monoclinic BrCsI [Cm] | r²SCAN+D3(BJ)-ATM+SOC | energy of mixing from CsBr2 and CsI2 in the C2/m structure: -4.273 meV/atom
monoclinic BrCs2I3 [Cm] | PET-OMAD-S (machine-learned potential) (remark: doubtful: the cell and its end members may not have kept one structure) | energy of mixing from CsBr2 and CsI2 in the C2/m structure: -17.63 meV/atom